First-principles data

Q: What does PET-OMAD-S (machine-learned potential) give for Mg2Zn2Se3Te (space group Pm)?
A: The B_0 is 49 GPa.